Computed values

Ge(100)-(2×1), with one OH and one H on each dimer, and every OH on the same side of the row, Cl atom (in BCl2; bonded to B; one of 2 alike) of reacted BCl3 (split into BCl2HO (with OH from the slab, with no bond to the surface) and Cl (on Ge)), coverage 0.78 per nm² by HSE06 ΔSCF on r2SCAN+rVV10 geometries (remark: not checked against measurements; other products may be lower) → Cl 2p3/2 BE shift (reference: Cl attached to B in BCl₃ vapor) -2.30 eV
wet-etch step in which aqueous F⁻ together with NH₄⁺ breaks the Si-O bond of Si(OH)F₂-OSi(OH)₃ (cluster model for SiO₂), 3 extra explicit H2O, [preassociated etchant] = 1 M, associative mechanism by LC-ωPBE-D3(BJ)/SMD//B3LYP-D4 (remark: this method missed its lab check; the change with temperature is unreliable) → per-bond log10 TST rate (rate in s⁻¹) for 1 M preassociated etchant at T = 80 °C 3.5
zinc-blende GaAs (space group F-43m), Mg on Ga's site next to interstitial H, charge 0, atom: Mg with 1 H at 1.93 Å and 3 As at 2.48 to 2.51 Å, part of the defect by HSE06 ΔSCF on r2SCAN geometries (remark: such values missed their lab check, which had only other elements; one k-point can split like atoms by about 0.3 eV; the frozen core may make Mg's shifts 10 to 20% too large) → Mg 2p XPS chemical shift vs. Mg on the Ga site (q = -1) 0.81 eV
the gas-phase ligand exchange WH3F3 + BH3 → WH4F2 + BH2F by ωB97M-V//ωB97X-D3(BJ) (remark: not checked against measurements) → ΔrH(298 K) -26.3 kJ/mol, Gibbs free energy of reaction at 100 °C and 1 bar -28.7 kJ/mol, Gibbs free energy of reaction at 200 °C and 1 bar -29.2 kJ/mol, Gibbs free energy of reaction at 300 °C and 1 bar -29.6 kJ/mol, Gibbs free energy of reaction at 400 °C and 1 bar -29.8 kJ/mol